Simulation summary

V4CrMn (space group P4/mmm), +2.4% biaxial strain in the (100) plane, other dimensions held; PET-OMat-S (machine-learned potential); energy relative to the unstrained cell 19.99 meV/atom; mean in-plane stress, positive in tension 10.16 GPa
MnNi₂ (space group C2/m); r2SCAN meta-GGA; calculated band gap 0.00 eV
ordered Mg₀.₅Cd₀.₅Cl (space group C2/m); PET-OMat-S (machine-learned potential) (remark: doubtful: it includes the strain energy of another functional's geometry); energy relative to the R-3m structure -1.69 meV/atom
Sn2H2Cl4 (space group P21/c); LAK (remark: doubtful); mean electron effective mass 1.47 m_e